DFT results

- VNbCP (P-6m2), -2.4% biaxial strain in the (10-10) plane: PET-MAD-S 1.6 (machine-learned potential) energy relative to the unstrained cell 20.68 meV/atom, mean in-plane stress, positive in tension -11.34 GPa
- NbO₅Ta (Pmm2), uniaxial strain ∥ [001]: +1%: DFT (PBE) hole mass (harmonic mean over directions) 1.913 m_e, energy relative to the unstrained cell 1.048 meV/atom, uniaxial stress, positive in tension 2.704 GPa
- Li₄Mg₂PbSn (R3̄m): DFT (PBEsol) density of states within about 0.2 eV of the Fermi level 0.230 states/eV per atom
- zirconium diselenide (Pca2₁): r2SCAN+D3(BJ) computed band gap 0.88 eV [experiment: ZrSe2 (1T, P-3m1): band gap 1.1 eV]